Calculated properties

rev-vdW-DF2 gives BuPO3H2 adsorbed on bare W(110) (coverage 0.67 per nm², intact) (remark: at best metastable, as a reacted form is lower in r2SCAN+rVV10) a shortest O(adsorbate)-W(surface) bond length of 2.25 angstrom.